## boron nitride (Fmm2, No. 42)
r²SCAN+rVV10 results
remark: or more
electrons' least distance to the next band, among the states near their edge: 5.00 eV
electrons' distance to the next band at their edge: 5.00 eV
holes' least distance to the next band, among the states near their edge: 3.00 eV
holes' distance to the next band at their edge: 3.00 eV